Simulation summary

Calculations on an isolated neutral S–Ca atom pair (lowest state found, impact parameter b = 0, vs. Ecm) with scalar-relativistic MP2 (remark: not checked against measurements; less sure, as one determinant describes the pair poorly) yield a distance of closest approach (at 30 eV) of 1.234 Å.
With LAK with a full core hole on r2SCAN geometries, we obtain for a random O atom in a-InGaZnO4 (cooling rate 3 K/ps) (defects: none) (remark: such values missed their lab check; a learned potential made the glass) an onset of the O K-edge absorption (where the cross-section reaches 0.25 Mb, with 1 eV broadening, calibrated to ZnO's measured peak, mean over the 3 sites where it's bonded to 2 In, 1 Ga and 1 Zn) of 531.98 eV, an onset of the O K-edge absorption (where the cross-section reaches 0.25 Mb, with 1 eV broadening, calibrated to ZnO's measured peak, mean over the 3 sites where it's bonded to 3 In and 1 Ga) of 532.08 eV, an onset of the O K-edge absorption (where the cross-section reaches 0.25 Mb, with 1 eV broadening, calibrated to ZnO's measured peak, mean over the 3 sites where it's bonded to 1 In, 1 Ga and 1 Zn) of 531.88 eV, a centroid of the O K-edge absorption (over 528 to 548 eV, with 1 eV broadening, calibrated to ZnO's measured peak, mean over 32 sites) of 538.48 eV, a centroid of the O K-edge absorption (over 528 to 548 eV, with 1 eV broadening, calibrated to ZnO's measured peak, lowest of 32 sites) of 537.64 eV and a centroid of the O K-edge absorption (over 528 to 548 eV, with 1 eV broadening, calibrated to ZnO's measured peak, highest of 32 sites) of 539.11 eV.
Calculations on one impact of a neutral 15 eV Ar atom on SiO2 (amorphous, 1.4 free OH/nm²) (incident along the normal, aimed at a point 0.1 Å from the middle of the widest gap between the top atoms, on a line that passes 0.78 Å from O 3.4 Å below the top and 1.48 Å from Si 3.7 Å below the top, slab at 0 K, depths below the host's highest atom, negative above it) with r2SCAN molecular dynamics (remark: the total energy wasn't well conserved; one trajectory, not a mean; a learned potential made the glass) yield a kinetic energy of the projectile (at 68.8 fs) of 0.69 eV, a kinetic energy of the projectile (at 125.8 fs) of 1.85 eV, a kinetic energy of the projectile (at 166.3 fs) of 1.97 eV, a kinetic energy of the projectile (at 208.3 fs) of 1.91 eV and a kinetic energy of the projectile (at 250.3 fs) of 1.93 eV.
With r2SCAN ΔSCF on r2SCAN+rVV10 geometries, we obtain for a Hf atom (bonded to 3 N and 5 C, and to 2 O of the surface) of intact adsorbed HfCp(NMe2)3 on bare monoclinic ZrO2(-111) (coverage 0.75 per nm²) (remark: its lab check passed, but had no case like this; its calibration, in a metal, may not carry over; less sure for a transition metal in a compound) a core-level Hf 4f7/2 binding energy (from the vacuum level of the adsorbate-free surface, calibrated to one measured line) of 21.11 eV.